Computed values

compound	system	method	maximum Ir-C bond length within the adsorbate [Å]	maximum C-C bond length within the adsorbate [Å]
Ir(MeCp)(cod) adsorbed on Ir(211) precovered with 7.7 NH per nm²	1.82 nm² cell, cod: 1,5-cyclooctadiene	rev-vdW-DF2	2.31	1.54